Computed values

* Nb4W (I4/m), -0.75% biaxial strain in the (001) plane: rev-vdW-DF2 density of states N(E) averaged over approximately E<sub>F</sub> ± 0.2 eV 1.129 states/eV per atom, energy relative to the unstrained structure 1.346 meV per atom, average in-plane stress (σ<sub>xx</sub> + σ<sub>yy</sub>)/2 (tensile > 0) -1.974 GPa
* Ti<sub>2</sub>HfMo<sub>2</sub> (R-3m, no. 166), on the lattice of Ti2TaMo2: PBEsol density of states N(E) averaged over approximately E<sub>F</sub> ± 0.2 eV 1.237 states/eV per atom, intraband plasma frequency ω<sub>p</sub> (isotropic average) 4.487 eV, ab-plane unscreened plasma frequency 3.869 eV, intraband plasma frequency ω<sub>p</sub> (E ∥ c) 5.518 eV, orientation-averaged ρλ product 8.427 10⁻¹⁶ Ω m², product of resistivity and electron mean free path in the ab plane 10.51 10⁻¹⁶ Ω m²
* TaRu<sub>5</sub> (P4/mmm, no. 123): PBEsol density of states N(E) averaged over approximately E<sub>F</sub> ± 0.2 eV 0.970 states/eV per atom, intraband plasma frequency ω<sub>p</sub> (isotropic average) 7.160 eV, ab-plane unscreened plasma frequency 7.925 eV, intraband plasma frequency ω<sub>p</sub> (E ∥ c) 5.308 eV, orientation-averaged ρλ product 5.757 10⁻¹⁶ Ω m², product of resistivity and electron mean free path in the ab plane 4.591 10⁻¹⁶ Ω m²
* BaAg<sub>2</sub>Si<sub>2</sub> (I4/mmm, no. 139), +2% biaxial strain in the (110) plane, other dimensions held: LDA (VWN) density of states N(E) averaged over approximately E<sub>F</sub> ± 0.2 eV 0.372 states/eV per atom
* Hf<sub>2</sub>Nb<sub>2</sub>Al<sub>3</sub> (P6/mmm, no. 191): PBEsol density of states N(E) averaged over approximately E<sub>F</sub> ± 0.2 eV 0.848 states/eV per atom, modulus of rigidity (Hill average) 75.04 GPa, Hill-averaged Young's modulus 190.9 GPa, single-crystal elastic constant C11 274.4 GPa, single-crystal elastic constant C12 68.15 GPa, single-crystal elastic constant C13 85.91 GPa
* GeSn<sub>6</sub>C (P3m1, no. 156): PBEsol density of states N(E) averaged over approximately E<sub>F</sub> ± 0.2 eV 0.342 states/eV per atom
* Ca2LaP2 (R-3m): rVV10 density of states N(E) averaged over approximately E<sub>F</sub> ± 0.2 eV 0.353 states/eV per atom, modulus of rigidity (Hill average) 11.18 GPa, Hill-averaged Young's modulus 29.67 GPa, single-crystal elastic constant C11 75.54 GPa, single-crystal elastic constant C12 20.30 GPa, single-crystal elastic constant C13 11.10 GPa
* MgAl<sub>3</sub> (I4/mmm, no. 139), on the lattice of VAl3: HSE06 density of states N(E) averaged over approximately E<sub>F</sub> ± 0.2 eV 0.307 states/eV per atom, mean magnitude of the group velocity on the Fermi surface 13.69 10⁵ m/s